Simulation summary

model SiOCH: methylated a-SiO2, 2.8 Si-CH3 nm⁻², 1.4 OH nm⁻², reaction [CO2]H* + RuO4 → [CO2]ORuO2(OH)* at a full inhibitor layer of HCOOH (bound by HCOOH + OH* → CHO2* + H2O; 1.4 per nm²), A = 1.45 nm² per cell by r2SCAN+rVV10 (remark: one patch of a glass that a learned potential made; the slab may have a lower form) -> transition-state Bader charge of the reacting C atom 1.71 e, transition-state Bader charge of the reacting H atom 0.35 e
a-InGaZnO4 (6.9 OH/nm²), Cl atom (bonded to In of the surface; accepting an H bond from O) of reacted SiMe3Cl (split into C3H9Si (on O) and Cl (on In)), adsorbed at a surface density of 0.86 × 10¹⁴ per cm² by r2SCAN on r2SCAN+rVV10 geometries (remark: one small patch, and a learned potential made the glass; the surface is metastable, as it has a lower form; other products may be lower) -> ground-state Bader charge of Cl -0.67 e, Bader charge on core-ionised Cl, counting the hole's positive charge 0.06 e, increase in the adsorbate's Bader electron population with the core hole (an overestimate of the charge transfer) 0.23